| compound | symmetry | system | method | result |
|---|---|---|---|---|
| InGa6P5As2 | R3m | - | r2SCAN | unit-cell edge length a 3.937 Å; c-axis lattice parameter 67.88 Å; theoretical density 4.581 g cm⁻³; average distance from each atom to its closest neighbor 2.391 Å |
| Co1 Sc1 Si2 Ta1 | C2/m | at 8 GPa | r2SCAN | unit-cell edge length a 9.376 Å; b lattice parameter 3.820 Å; c-axis lattice parameter 8.974 Å; theoretical density 8.029 g cm⁻³; average distance from each atom to its closest neighbor 2.371 Å; minimum first-shell coordination distance d_min of Co 2.191 Å |
| Ba2 Sb2 Sr1 | P-3m1 | - | PBEsol | unit-cell edge length a 5.729 Å; c-axis lattice parameter 7.219 Å; theoretical density 4.902 g cm⁻³; average distance from each atom to its closest neighbor 3.432 Å |
| Pt1 S3 Se1 Ta1 | P3m1 | - | r2SCAN+rVV10 | unit-cell edge length a 3.489 Å; c-axis lattice parameter 11.45 Å; theoretical density 7.581 g cm⁻³; average distance from each atom to its closest neighbor 2.449 Å |
| Au1 Ge1 Rh1 S4 | Imma | under biaxial strain of -1.5% in the (100) plane | HSE06 | unit-cell edge length a 7.245 Å; b lattice parameter 7.105 Å; c-axis lattice parameter 9.814 Å; theoretical density 6.583 g cm⁻³; average distance from each atom to its closest neighbor 2.357 Å; minimum first-shell coordination distance d_min of Au 2.393 Å |
| Co3 Fe1 Sc2 | R-3m | under biaxial strain of -0.8% in the (0001) plane | PBEsol | unit-cell edge length a 4.835 Å; theoretical density 6.919 g cm⁻³; average distance from each atom to its closest neighbor 2.498 Å; minimum first-shell coordination distance d_min of Fe 2.367 Å; longest center-to-vertex distance in the Fe coordination polyhedron 2.367 Å |
| Au2 Y1 Zn5 | Immm | under biaxial strain of +1.5% in the (001) plane | r2SCAN | unit-cell edge length a 3.779 Å; b lattice parameter 7.585 Å; c-axis lattice parameter 9.985 Å; theoretical density 9.397 g cm⁻³; average distance from each atom to its closest neighbor 2.641 Å; minimum first-shell coordination distance d_min of Au 2.579 Å |
| Hf1 Si4 Ti2 W1 | Pmm2 | - | PBEsol | unit-cell edge length a 3.031 Å; b lattice parameter 8.196 Å; c-axis lattice parameter 4.889 Å; theoretical density 7.798 g cm⁻³; average distance from each atom to its closest neighbor 2.615 Å |